Simulation summary

## orthorhombic Mn2Pt5Ge (Pbam, orthorhombic), (010) face
r2SCAN+rVV10 results
surface energy: 2.01 J/m²